Calculated properties

Compound	System	Functional	Remark	N_contacts/A for Hf(film)–Ir(electrode) [per nm²]	min. contact length (film Hf to electrode Ir) [Å]	Average contact length d_avg from hafnium in the film to iridium in the electrode [Å]
slab of Pca2_1 Hf₀.₅Zr₀.₅O₂(111) in contact on both sides with the (111) surface of short-circuited iridium electrodes	6 cation planes thick, ordered alloy, fcc Ir strained to fit the film, abrupt single-domain model, polarization counted from cubic fluorite, with 1/2 N added for each outermost cation at its top interface, polarized away from the top interface, at the interface that the polarization points toward	r2SCAN+rVV10	not checked against measurements	13.3	2.95	3.30